Within RPBE, missing O atom near the interface of amorphous Hf0.5Zr0.5O2 with amorphous SiO2 (5.4 Å into the amorphous SiO2 from interface 1, total charge 0, reaction: Si-Si + H2 → Si-H + H-Si) (remark: one path at one site in one model; the products have a lower arrangement; not checked against measurements) is found to have an energy of the final state relative to the neutral site alone and H2 in the gas of 1.63 eV.

Within HSE06, an O vacancy near the interface of GeO2 on Ge(001) (model 2) (1.5 Å into the Ge from interface 1, total charge 0, reaction: Ge-Ge + H2 → Ge-H + H-Ge) (remark: one path at one site in one model; the products have a lower arrangement; not checked against measurements) is found to have an energy of the final state relative to the neutral site alone and H2 in the gas of 1.31 eV.